DFT results

Compound & Symmetry & Theory & Formation energy [eV/atom] \\
\hline
Sn2Sb2Te4S & P-3m1 & DFT-HSE06 & -0.20 \\
Na$_2$MgTl & F$\bar{4}$3m & DFT-r2SCAN & -0.10 \\